Computed values

MACE-MPA-0 (machine-learned potential) run on SrH2PbO2Br2 [Cm] finished: G_VRH = 9.82 GPa, Young's modulus (Voigt–Reuss–Hill average) = 25.92 GPa, VRH Poisson's ratio = 0.319, longitudinal wave speed cL in a polycrystal = 2.727 km s⁻¹, aggregate shear-wave velocity VS = 1.406 km s⁻¹, elastic-constant Debye temperature TD = 171.5 K
vdW-DF-cx run on Ti3Cu4Si2 [P-62m], neutral Ti-on-Cu antisite (9-fold site), 27-atom cell, from the pure elements (remark: doubtful: it includes the strain energy of another functional's geometry) finished: E_f = 1.51 eV
DFT-r2SCAN run on BaAlSnH [P3m1] finished: unit cell dimension a = 4.598 Å, c-axis lattice parameter = 5.364 Å
DFT-PBEsol run on Sc₄As₃S [Cmmm], Lu(Sc) center (next to 4 As and 2 S), 1 of 16 replaced finished: density of states N(E) averaged over approximately EF ± 0.4 eV = 0.254 states/eV per atom
vdW-DF-C09 run on (11-20) SrMgPd₂ surface [R-3m], slab thickness = 9.0 Å (remark: doubtful) finished: density of states N(E) averaged over approximately EF ± 0.2 eV = 0.369 states/eV per atom
DFT-r2SCAN run on (010) ScIn₂N₃ surface [Immm], slab thickness = 9.3 Å finished: ionization potential = 4.23 eV
DFT-PBEsol run on (100) ZrAu₃ surface [Pmmn], slab thickness = 12.0 Å finished: workfunction = 4.71 eV
BEEF-vdW run on ScSbSe₂Te [P1], neutral V(Sc) center (next to 6 Se), 30 atoms per supercell finished: calculated largest energy gap near the Fermi level = 0.567 eV, calculated energy gap between occupied and unoccupied states = 0.000 eV
DFT (LDA) run on SrS₃ [Aea2] (remark: doubtful: it includes the strain energy of another functional's geometry) finished: E_form = -1.18 eV/atom
DFT-HSE06 run on Al₂AsN [Cm] (remark: doubtful: it includes the strain energy of another functional's geometry) finished: mixing enthalpy with respect to P63mc AlN and P63mc AlAs = 231.9 meV/atom
DFT-PBEsol run on In₂MnTeO₈ [Cmmm], Cd(In) center, 1 of 4 replaced finished: net spin magnetization integrated over the cell = 5 Bohr magnetons, largest single-site spin moment (m_max) = 2.402 Bohr magnetons
WC run on face-centered cubic Pt, Nb(Pt) center, dopant: Nb, 12.5% finished: density of states N(E) averaged over approximately EF ± 0.4 eV = 0.996 states/eV per atom